DFT results

## Ir(CH₂CHCH₂)₃ on NH-precovered Ir(211) (7.7 NH/nm²), 1.82 nm² cell
rev-vdW-DF2 results
shortest adsorbate-surface Ir-Ir bond length: 2.73 angstrom
nearest-neighbour C_ads–Ir_surf distance: 2.12 angstrom
maximum C-C bond length within the adsorbate: 1.49 angstrom
maximum Ir-C bond length within the adsorbate: 2.29 angstrom